compound; case; theory; remark; result
amorphous In-Ga-Zn-O (In:Ga:Zn = 1:1:4); "Zn atom (bonded to 4 O and 1 H; to 5 O without the defect; 1.79 Å from the defect) at an O vacancy holding one H (charge +1; as H on metal; the missing O was bonded to 4 Zn; nearest metals Zn at 1.9 Å, Zn at 2.1 Å, Zn at 2.4 Å, Zn at 2.8 Å and Zn at 2.9 Å)"; HSE06 on r²SCAN geometries; "such values missed their lab check; a learned potential made the glass"; quadrupole coupling C_Q of ⁶⁷Zn -9.3 MHz
amorphous In-Ga-Zn-O (In:Ga:Zn = 1:3:6); Zn atom (bonded to 3 O at 1.86 to 1.90 Å), pristine structure from quench run 4; r²SCAN with semicore states; "such values missed their lab check; a learned potential made the glass"; quadrupole coupling C_Q of ⁶⁷Zn 59.2 MHz
amorphous In-Ga-Zn-O (In:Ga:Zn = 2:2:1); "Zn atom (bonded to 4 O; 2.56 Å from the defect) at interstitial H (charge -1; as a hydroxyl; nearest metals Ga at 2.4 Å, Zn at 2.6 Å, Zn at 2.6 Å, In at 2.8 Å and Ga at 2.9 Å)"; DFT-r2SCAN; "such values missed their lab check; a learned potential made the glass; it may ionize in a larger cell; metals trap two of the electrons, and in HSE06 such forms are almost never as stable as charge +1; the sign means little, as η is near 1"; "quadrupole coupling C_Q of ⁶⁷Zn -14.2 MHz; field-gradient asymmetry η 0.99"
amorphous In-Ga-Zn-O (In:Ga:Zn = 3:1:2); "Zn atom (bonded to 5 O; to 4 O without the defect; 3.55 Å from the defect) at interstitial H (charge -1; as H on metal; nearest metals Ga at 1.6 Å, Zn at 2.1 Å, In at 3.1 Å, Zn at 3.2 Å and In at 3.3 Å)"; HSE06 on r²SCAN geometries; "such values missed their lab check; a learned potential made the glass; usually not the lowest form at this charge; includes a lasting rearrangement of the glass; the sign means little, as η is near 1"; quadrupole coupling C_Q of ⁶⁷Zn 18.4 MHz
amorphous In-Ga-Zn-O (In:Ga:Zn = 2:1:2); "Zn atom (bonded to 4 O; 3.61 Å from the defect) at an O vacancy holding one H (charge -1; as H on metal; the missing O was bonded to 3 In; nearest metals In at 2.1 Å, In at 2.1 Å, In at 2.2 Å, Ga at 3.3 Å and In at 3.3 Å)"; HSE06 on r²SCAN geometries; "such values missed their lab check; a learned potential made the glass; metals trap two of the electrons, and in HSE06 such forms are almost never as stable as charge +1; the sign means little, as η is near 1"; quadrupole coupling C_Q of ⁶⁷Zn 25.4 MHz
a-Ga-Zn-O (cation ratio Ga:Zn = 1:5); "Zn atom (bonded to 3 O and 1 H; to 4 O without the defect; 1.71 Å from the defect) at an O vacancy holding two H (charge 0; as two H on metals; the missing O was bonded to 2 Ga and 1 Zn; nearest metals Ga at 1.7 Å, Zn at 1.9 Å, Ga at 2.9 Å, Zn at 3.4 Å and Zn at 3.6 Å)"; DFT-r2SCAN; "such values missed their lab check; a learned potential made the glass; includes a lasting rearrangement of the glass"; "quadrupole coupling C_Q of ⁶⁷Zn 12.5 MHz; field-gradient asymmetry η 0.41"
a-Ga-Zn-O (cation ratio Ga:Zn = 5:1); "Zn atom (bonded to 4 O and 1 H; to 4 O without the defect; 2.15 Å from the defect) at an O vacancy holding one H (charge -1; as H on metal; the missing O was bonded to 2 Ga and 2 Zn; nearest metals Ga at 1.4 Å, Ga at 1.7 Å, Ga at 2.1 Å, Ga at 3.0 Å and Ga at 3.6 Å)"; LAK on r²SCAN geometries; "such values missed their lab check; a learned potential made the glass; metals trap two of the electrons, and in HSE06 such forms are almost never as stable as charge +1"; quadrupole coupling C_Q of ⁶⁷Zn 26.5 MHz
amorphous In-Ga-Zn-O (In:Ga:Zn = 1:1:2); "Zn atom (bonded to 4 O; to 5 O without the defect; 2.41 Å from the defect) at an O vacancy holding two H (charge +2; as one H on metal and a hydroxyl; the missing O was bonded to 1 In and 3 Zn; nearest metals Zn at 2.0 Å, Zn at 2.0 Å, In at 2.1 Å, Zn at 2.4 Å and Zn at 3.6 Å)"; LAK on r²SCAN geometries; "such values missed their lab check; a learned potential made the glass"; quadrupole coupling C_Q of ⁶⁷Zn 28.1 MHz
low-density non-crystalline InGaZnO₄ (mass density 5.53 g/cm³); Zn atom (bonded to 4 O at 1.89 to 2.06 Å), pristine structure from quench run 3; r²SCAN with semicore states; "such values missed their lab check; a learned potential made the glass"; quadrupole coupling C_Q of ⁶⁷Zn -26.7 MHz
a-In-Zn-O (cation ratio In:Zn = 1:3); Zn atom (bonded to 5 O at 1.94 to 2.15 Å), pristine structure from quench run 2; HSE06 on r²SCAN geometries; "such values missed their lab check; a learned potential made the glass"; quadrupole coupling C_Q of ⁶⁷Zn -14.6 MHz
amorphous In-Ga-Zn-O (In:Ga:Zn = 5:1:3); Zn atom (bonded to 4 O at 1.92 to 2.17 Å), pristine structure from quench run 4; DFT-r2SCAN; "such values missed their lab check; a learned potential made the glass"; "quadrupole coupling C_Q of ⁶⁷Zn 21.4 MHz; field-gradient asymmetry η 0.67"
a-In-Zn-O (cation ratio In:Zn = 2:1); "Zn atom (bonded to 4 O; to 5 O without the defect; 3.32 Å from the defect) at an O vacancy holding one H (charge +1; as H on metal; the missing O was bonded to 3 In and 1 Zn; nearest metals Zn at 2.2 Å, In at 2.2 Å, In at 2.3 Å, In at 2.3 Å and Zn at 3.4 Å)"; LAK on r²SCAN geometries; "such values missed their lab check; a learned potential made the glass; the sign means little, as η is near 1"; quadrupole coupling C_Q of ⁶⁷Zn 14.8 MHz
a-In-Zn-O (cation ratio In:Zn = 1:5); "Zn atom (bonded to 4 O; 2.26 Å from the defect) at an O vacancy holding one H (charge +1; as H on metal; the missing O was bonded to 1 In and 4 Zn; nearest metals Zn at 1.8 Å, Zn at 2.2 Å, In at 2.2 Å, Zn at 2.6 Å and Zn at 2.7 Å)"; HSE06 on r²SCAN geometries; "such values missed their lab check; a learned potential made the glass; the sign means little, as η is near 1"; quadrupole coupling C_Q of ⁶⁷Zn 9.3 MHz
a-Ga-Zn-O (cation ratio Ga:Zn = 1:1); "Zn atom (bonded to 4 O; 2.45 Å from the defect) at interstitial H (charge +1; as a hydroxyl; nearest metals Zn at 2.4 Å, Zn at 2.4 Å, Zn at 2.5 Å, Ga at 2.6 Å and Ga at 2.7 Å)"; LAK on r²SCAN geometries; "such values missed their lab check; a learned potential made the glass; includes a lasting rearrangement of the glass"; quadrupole coupling C_Q of ⁶⁷Zn 15.2 MHz
amorphous In-Ga-Zn-O (In:Ga:Zn = 1:3:2); "Zn atom (bonded to 4 O; 3.38 Å from the defect) at interstitial H (charge -1; as a hydroxyl; nearest metals Ga at 2.4 Å, Zn at 2.6 Å, In at 2.9 Å, Zn at 3.0 Å and Zn at 3.0 Å)"; LAK on r²SCAN geometries; "such values missed their lab check; a learned potential made the glass; metals trap two of the electrons, and in HSE06 such forms are almost never as stable as charge +1; includes a lasting rearrangement of the glass"; quadrupole coupling C_Q of ⁶⁷Zn 25.2 MHz
amorphous In-Ga-Zn oxide (In:Ga:Zn = 10:1:1); Zn atom (bonded to 5 O at 1.94 to 2.30 Å), defect-free, quenched sample 3; HSE06 on r²SCAN geometries; "such values missed their lab check; a learned potential made the glass"; quadrupole coupling C_Q of ⁶⁷Zn 17.9 MHz